First-principles data

With r²SCAN+rVV10, we obtain for a free-standing (011) film of 8 cation layers cut from polar orthorhombic (Pca21) ZrO2 (polar axis c, at +3% biaxial strain, with 1 × (OH⁻ added on the positive face and H⁺ added on the negative face) per 40 Å² cell) (remark: not checked against measurements) a (d_7,8 − d_bulk)/d_bulk for cation planes numbered from the +P face of -13.9 %.
With r²SCAN+rVV10, we obtain for a slab model of the orthorhombic Pca21 HfO2 (011) surface (free-standing, 8 cation layers) (polar axis [001], NH occupying surface O sites at a coverage of 1 per 37 Å² on each face) (remark: not checked against measurements; it may have no barrier to the lower form; only metastable) a (d_7,8 − d_bulk)/d_bulk for cation planes numbered from the +P face of -13.6 %.
Calculations on a free-standing (010) film of 12 cation layers cut from monoclinic (P21/c) Hf0.5Zr0.5O2 (Hf and Zr in alternate planes, bare) with r²SCAN+rVV10 (remark: this method missed its lab check) yield a relative change in interlayer spacing from the bulk value for cation layers 7 and 8 (layer 1 at the face with the higher vacuum level) of 0.0 %, a relative change in interlayer spacing from the bulk value for cation layers 8 and 9 (layer 1 at the face with the higher vacuum level) of 0.2 %, a relative change in interlayer spacing from the bulk value for cation layers 9 and 10 (layer 1 at the face with the higher vacuum level) of -0.4 %, a relative change in interlayer spacing from the bulk value for cation layers 10 and 11 (layer 1 at the face with the higher vacuum level) of 1.5 % and a relative change in interlayer spacing from the bulk value for cation layers 11 and 12 (layer 1 at the face with the higher vacuum level) of -7.9 %.